At the transition-state theory on r2SCAN+rVV10 level, the reaction SiMe3(NMe2) → SiMe3* + NMe2* (SiMe3(NMe2) = (dimethylamino)trimethylsilane) on clean Ta(110) (1.23 nm² cell, gas at 10 Pa) (remark: this method missed its lab check on sticking probabilities; a higher saddle may lie on the way; an unconfirmed saddle; crowded by its periodic images; the product can fall back, so it assumes a further step that takes 1 s; with estimated vibrations) shows a lg(r$_{net}$ / s⁻¹) per site, competing pathways excluded, T = 150 °C of 4.3, a lg(r$_{net}$ / s⁻¹) per site, competing pathways excluded, T = 250 °C of 3.5, a lg(r$_{net}$ / s⁻¹) per site, competing pathways excluded, T = 350 °C of 2.4 and a lg(r$_{net}$ / s⁻¹) per site, competing pathways excluded, T = 450 °C of 1.1. At the r2SCAN+rVV10 level, the reaction Ru(C6H6)(chd·H)* + H2 → RuH(C6H6)* + chd·H2 on amorphous Al$_2$O$_3$ with 7.2 OH per nm² after the reaction O-H* + Ru(C$_6$H$_6$)(chd) → O-Ru(C$_6$H$_6$)(chd·H)* (1.11 nm² cell) (remark: one patch of a glass that a learned potential made; the slab has a lower form) shows a bond distance of the new Ru-H bond in the final state of 1.55 Å.